Crystal	Symmetry	Method	Bulk modulus [GPa]
KBa3Sr4Ir4Ta4O24	P-3m1	DFT (r2SCAN)	168
Zr6Bi6AgS19Cl5	P21/m, #11	r2SCAN+rVV10	28
Rh2ZrScSbTe	P-4m2, #115	r2SCAN+rVV10	136
BiTa5Hf2Cs	P4/nmm, #129	r2SCAN+rVV10	46
AlGaS3	P-3m1, #164	r2SCAN+rVV10	42
cubic perovskite NbBaO3	-	r2SCAN+rVV10	190
V2Ni2O7	P21/c, #14	r2SCAN+U	116
AgAl(CO3)(OH)2	Imma, #74	r2SCAN+rVV10	74
CaLa2SnO6	P21/c	r2SCAN+rVV10	145
GaZn3NaSe5	P212121, #19	DFT (r2SCAN)	48
CaMn2P4O14	P1, #1	r2SCAN+U	64
Sc3KTe4	P-3m1, #164	r2SCAN+rVV10	45
CuLiRbPO4	P32, #145	DFT (r2SCAN)	52
ZnAl2S4	Fd-3m	DFT (r2SCAN)	95
Mg6Sb2Te3	Imm2, #44	r2SCAN+rVV10	38
Ir8Ba7LiF48	P1, #1	DFT (r2SCAN)	38
Mn4MgN5	P1, #1	DFT (r2SCAN)	132
Ca2Re3O12	C2/c	DFT (r2SCAN)	45
Ti3Zr2N6	P-1, #2	DFT (r2SCAN)	234
WTa3Si4As4	P4mm, #99	DFT (LDA)	186
Al24SnGe4TcO48	C2, #5	DFT (r2SCAN)	188
NiRuP6	C2/m	DFT (r2SCAN)	149
Sb8Te	R3, #146	r2SCAN+D4	34
Zr5ZnCe2N10	Cm, #8	DFT (r2SCAN)	194
perovskite ZrBaS3	Pnma, #62	r2SCAN+rVV10	78
HfTa2Co9	R-3m	DFT (r2SCAN)	226
GaRhTi6	F4132, #210	DFT (r2SCAN)	139
In8NiSe6	Pnnm, #58	r2SCAN+rVV10	35
Rb3VO4	Pnma	DFT (r2SCAN)	35
FeMnSb	F-43m, #216	DFT (r2SCAN)	84
B2 RuSi	-	DFT (PBEsol)	278
Ni3N	Cmmm	DFT (r2SCAN)	216